First-principles data

compound & symmetry & system & method & total magnetic moment per atom [μ_B/atom] & measured \\
\hline
H2VO3 & #15 & FM spin arrangement & r2SCAN+D3(BJ) & 0.17 & - \\
Ni2In-type SnMn2 & - & FM spin arrangement & r2SCAN-L & 2.05 & SnMn2 (P63/mmc): saturation moment per atom 0.9 μB \\
Ga2Rh4CrAl & #123 & under 6 GPa pressure & r2SCAN & 0.00 & - \\
L12 Co3Pt & - & (110)-plane biaxial strain: -0.8% & PBEsol & 1.38 & - \\
SnGaMn & #139 & spins antiparallel between neighbouring (110) planes & PBEsol & 0.00 & - \\
LiCa2RuO6 & I4/m & - & PBEsol+SOC & 0.07 & - \\
GaMn2Ta & #123 & - & r2SCAN & 0.84 & - \\
NiCo2HfGe2 & #115 & fixed HfPd2NiGe2 cell & MS1 & 0.42 & - \\